First-principles data

Compound & Case & Method & Remark & Result \\
\hline
Σ11 (441)/(-2-25)[1-10] asymmetric tilt grain boundary in fcc Au & - & PBEsol + SOC + Landauer transport & the same calculation in r2SCAN missed its lab check; a lower structure may exist; may depend on the cell's size & specific resistance 0.227 fΩ m²; mean electron reflection probability (incident from the (441) grain) 17.4 %; mean electron reflection probability (incident from the (-2-25) grain) 15.9 %; Landauer conductance per area 0.7348 ×10¹⁵ S/m² \\
Cl-decorated interface (7.1 Cl/nm²) between two (110)-oriented C11b WSi2 crystals & layers listed bottom to top, close-packed directions aligned & PBEsol + SOC + Landauer transport & the same calculation in r2SCAN missed its lab check on sharp joins of pure metals; an idealized interface; sensitive to the cell, as the crystal has few channels & specific resistance 11.8 fΩ m²; mean electron reflection probability 61.0 %; Landauer conductance per area 0.05182 ×10¹⁵ S/m² \\
the Os2Al3-type Ru2Al3(110) / 8 Cl atoms per nm² / Os2Al3-type Ru2Al3(110) junction & listed from the bottom up, close-packed rows parallel & LAK + Landauer transport & the same calculation in r2SCAN missed its lab check on sharp joins of pure metals; an idealized interface & specific resistance 4.48 fΩ m²; mean electron reflection probability 69.5 %; Landauer conductance per area 0.1551 ×10¹⁵ S/m² \\
VSi2/O/VSi2 stack ((0001)-oriented C40 leads, 2.8 O atoms/nm²) & layers listed bottom to top, close-packed directions aligned & PBEsol + Landauer transport & the same calculation in r2SCAN missed its lab check on sharp joins of pure metals; an idealized interface; its magnetic state is unsure & specific resistance 1.77 fΩ m²; mean electron reflection probability 43.7 %; Landauer conductance per area 0.2467 ×10¹⁵ S/m² \\